Simulation summary

Compound  Case  Method  Remark  Result
a 6-atom Pt cluster on hydroxylated monoclinic HfO2(-111), with 2.3 terminal OH and 2.3 bridging OH per nm²  lowest flat-lying form  r2SCAN+rVV10  the flat form isn't level  minimum Pt–Pt distance within the cluster 2.46 Å; distance to the nearest surface H atom 2.00 Å; sum of the Bader charges of the cluster atoms -0.18 e; net Hirshfeld spin moment of the cluster 2.0 μ_B; cluster adhesion energy referenced to the unrelaxed gas-phase cluster in its supported shape (positive means bound) 7.07 eV
Pt_2 on θ-TaN(0001) terminated by 1 ML NH at the next N sites  most stable isomer lying flat on the surface  GGA-PBEsol  an idealized termination  minimum Pt–Pt distance within the cluster 2.45 Å; distance to the nearest surface H atom 1.81 Å; sum of the Bader charges of the cluster atoms -0.18 e; net Hirshfeld spin moment of the cluster 0.0 μ_B; cluster adhesion energy referenced to the unrelaxed gas-phase cluster in its supported shape (positive means bound) 1.76 eV
cluster of 3 Pt atoms on W(110) precovered with 0.5 ML of O at threefold sites in a (2×1) pattern  most stable isomer lying flat on the surface  r2SCAN+rVV10  -  minimum Pt–Pt distance within the cluster 2.73 Å; distance to the nearest surface W atom 2.59 Å; sum of the Bader charges of the cluster atoms -1.54 e; net Hirshfeld spin moment of the cluster 0.0 μ_B; cluster adhesion energy referenced to the unrelaxed gas-phase cluster in its supported shape (positive means bound) 13.15 eV